Crystal; Symmetry; Method; Average net Bader charge per Pd atom [e]; Average net Bader charge per Ag atom [e]; Average net Bader charge per As atom [e]
Pd5AgAs; #123; r²SCAN; -0.08; 0.15; 0.27